Formula & Symmetry & System & Method & Remark & Formation energy [eV] \\
\hline
Au$_3$Cu$_4$InSn$_8$ & P3m1 & V$_\text{Sn}^{0}$ (site 4 of 8), relative to the pure elements, supercell of 48 atoms & AM05 & doubtful: it includes the strain energy of another functional's geometry & 2.03 \\